(001) diamond cubic Si surface, slab thickness 8.2 Å, H-passivated | DFT-PBE | E_surf with the bulk solid and H₂ molecules as reference states: 0.468 J/m2
(110) diamond-cubic Ge surface (Fd-3m), slab thickness 18.3 Å, H-passivated | DFT-PBE | E_surf with the bulk solid and H₂ molecules as reference states: 0.332 J/m2
(0001) ordered Si₀.₅Ge₀.₅ surface (R-3m), slab thickness 12.8 Å, H-passivated | PET-OMat-S (machine-learned potential) | E_surf with the bulk solid and H₂ molecules as reference states: 0.209 J/m2
(110) 3C-SiC surface, slab thickness 13.9 Å, H-passivated | DFT-PBE | E_surf with the bulk solid and H₂ molecules as reference states: -0.104 J/m2